{"formula": "SnSi11", "sg": "P-4m2", "case": "+3% biaxial strain in the (001) plane", "xc": "PET-OMat-S (machine-learned potential)", "lowest optical phonon at the zone centre (negative if imaginary) [cm⁻¹]": 69.09}
{"formula": "trigonal Cl3GaI3Sb", "sg": "P3", "xc": "PBE+D3(BJ)", "lowest optical phonon at the zone centre (negative if imaginary) [cm⁻¹]": 46.04, "mean electronic relative permittivity": 5.218, "long-wavelength refractive index (mean over directions)": 2.284}
{"formula": "rhombohedral S2Se4Sn3", "sg": "R3", "xc": "PBE+D3(BJ)", "lowest optical phonon at the zone centre (negative if imaginary) [cm⁻¹]": 60.57}
{"formula": "tetragonal Pt3W", "sg": "I4/mmm", "case": "-2.25% (001) biaxial strain, out-of-plane dimension fixed", "xc": "DFT-r2SCAN", "lowest optical phonon at the zone centre (negative if imaginary) [cm⁻¹]": 122.1}
{"formula": "cubic Br4GeSr4", "sg": "P-43m", "xc": "DFT-PBEsol", "lowest optical phonon at the zone centre (negative if imaginary) [cm⁻¹]": 39.47}
{"formula": "ThAu2", "sg": "P6/mmm", "xc": "DFT-PBEsol", "lowest optical phonon at the zone centre (negative if imaginary) [cm⁻¹]": 66.18}
{"formula": "trigonal Cd4S5TeZn2", "sg": "P3m1", "case": "pressurized to 1 GPa", "xc": "DFT-PBE", "lowest optical phonon at the zone centre (negative if imaginary) [cm⁻¹]": 24.30}
{"formula": "tetragonal Co2HfSi2", "sg": "I4/mmm", "xc": "PET-OMAD-S (machine-learned potential)", "lowest optical phonon at the zone centre (negative if imaginary) [cm⁻¹]": 138.9}
{"formula": "C11b Ni2Ta", "case": "+2.25% (100) biaxial strain, out-of-plane dimension fixed", "xc": "EAM (force field)", "lowest optical phonon at the zone centre (negative if imaginary) [cm⁻¹]": 160.9}
{"formula": "indium triiodide", "case": "2D sheet", "xc": "BLYP", "lowest optical phonon at the zone centre (negative if imaginary) [cm⁻¹]": 31.70}
{"formula": "Hf2ZrS6", "sg": "R-3", "case": "+2% biaxial strain in the (0001) plane, other dimensions held", "xc": "vdW-DF-cx", "lowest optical phonon at the zone centre (negative if imaginary) [cm⁻¹]": 53.25}
{"formula": "trigonal CdSe2Zn", "sg": "P3m1", "xc": "DFT-PBEsol", "lowest optical phonon at the zone centre (negative if imaginary) [cm⁻¹]": 40.35}